Simulation summary

When rhombohedral InAl3PSb3 (R3m) (-3% uniaxial deformation along [11-20], cell otherwise fixed) is calculated with PET-OMAD-S+D3(BJ) (machine-learned potential), the strain energy is 7.915 meV/atom and the stress along the uniaxial loading direction (positive for tension) is -3.161 GPa.
We ran DD-RSH-CAM on rhombohedral Li2SnBr6 (lithium tin bromide) (R-3) (under 4 GPa pressure) and found that its calculated minimum direct band gap is 4.191 eV.
We ran MACE-MPA-0 (machine-learned potential) on tetragonal BaZrCu intermetallic (P4/nmm) (remark: doubtful: it relaxed to a cell whose proportions differ from the given one's by over 8%) and found that its G_H is 11.97 GPa, its E_Hill is 32.26 GPa, its elastic modulus C11 is 53.14 GPa, its elastic modulus C12 is 27.64 GPa, its elastic modulus C13 is 32.27 GPa and its elastic modulus C33 is 34.67 GPa.
When orthorhombic CaAuAg intermetallic (Imma) (with the lattice vectors of CaRhAg) is calculated with rev-vdW-DF2, the N(E) within ~0.2 eV of E_F is 0.573 states/eV per atom.
When tetragonal Ba4H4At3Br (I4mm) is calculated with PBEsol, the B_0 is 25 GPa.
We ran PBEsol on tetragonal MgAg2SnS4 (magnesium silver tin sulfide) (I-42m) and found that its average electron effective mass is 0.11 m_e.
We ran PBEsol on hexagonal Ni6InSn intermetallic (P-6m2) and found that its E_f is -0.16 eV per atom.
When KLi2PO3S (Cm) is calculated with SevenNet-l3i5 (machine-learned potential), the G_H is 15.47 GPa, the E_Hill is 38.91 GPa, the Poisson's ratio from the Hill-averaged bulk and shear moduli is 0.258, the longitudinal wave velocity of the polycrystalline aggregate is 4.527 km/s, the transverse acoustic velocity v_T in polycrystalline form is 2.587 km/s and the θ_D^el is 349.1 K.
We ran LAK on W2NiAl3 (R-3m) and found that its N(E) within ~0.2 eV of E_F is 0.388 states/eV per atom.
We ran PET-OMat-S (machine-learned potential) on orthorhombic Sc2NiSb (scandium nickel antimonide) (Amm2) and found that its E_f is -0.65 eV per atom.
We ran AM05 on cubic BaSrCrTaO6 (F-43m) (under 4 GPa pressure) (remark: not the ground state) and found that its net magnetic moment μ is 0.30 Bohr magnetons per atom.
When hexagonal MgRhSi (magnesium rhodium silicide) (P-62m) (with the lattice vectors of MgRhGa) is calculated with r2SCAN, the electrical resistivity at 300 K is 75.3 μΩ-cm.
We ran optPBE-vdW on monoclinic CsVTe2 (cesium vanadium telluride) (C2/c) and found that its cell volume per atom is 40.6 A^3/atom.
We ran r2SCAN on tetragonal Tl2SCl4IBr (I4mm) and found that its average electron effective mass is 0.45 m_e.
We ran r²SCAN+rVV10 on Cu2SiS3 (Imm2) (-2.25% biaxial strain in the (010) plane) and found that its strain energy is 9.394 meV/atom and its average in-plane normal stress (+ tensile, − compressive) is -3.957 GPa.
We ran MACE-MPA-0+D3(BJ) (machine-learned potential) on rhombohedral Sb4Se3 (R-3m) ([1-100] axis strained uniaxially by +2%) and found that its cell volume per atom is 27.2 A^3/atom.
When trigonal TaWSi2C4 (P3m1) is calculated with PET-OMAD-S (machine-learned potential), the lowest zone-centre optic mode frequency (negative when imaginary) is 80.32 cm^-1.
We ran PBEsol on YAgGe (P63mc) and found that its N(E) within ~0.2 eV of E_F is 0.154 states/eV per atom.
We ran PBEsol on triclinic Cu2GaBTeSe3 (P1) and found that its average electron effective mass is 0.10 m_e.
We ran HSE06 on orthorhombic VBiTe (vanadium bismuth telluride) (Pmn21) (remark: not the ground state) and found that its calculated VBM–CBM gap is 0.00 eV.
We ran r²SCAN+SOC on cubic MgZrAuZn intermetallic (F-43m) and found that its N(E) within ~0.2 eV of E_F is 0.377 states/eV per atom and its mean Fermi velocity ⟨v_F⟩ is 6.005 10⁵ m/s.
When tetragonal Zr2PdAu3 intermetallic (P4mm) is calculated with HSE06, the cell volume per atom is 18.2 A^3/atom.
We ran HSE06 on cubic ZrZnCu4 intermetallic (F-43m) (remark: without LO-TO splitting) and found that its ω_max(Γ) is 328 cm^-1.
We ran PBEsol on trigonal BaCaAu2P2 (barium calcium gold phosphide) (P-3m1) and found that its B_0 is 72 GPa.